DFT results

## tetragonal MnFe5Cd4 (P4/mmm)
HSE results
theoretical Eg: 0.0 eV

## MoRu (R-3m)
PET-OMat-S (machine-learned potential) results
ΔEf: 0.1 eV/atom

## trigonal NiAg2CuIn2 (P3m1)
PBEsol+DMFT results
largest long-lived d-shell local moment in the paramagnetic state: 0.083 μ_B
max. instantaneous d moment: 0.949 μ_B
effective mass enhancement: 1.231

## MgLa2CoAu (P4/mmm)
GGA-PBEsol results
average volume per atom: 25 Å³ per atom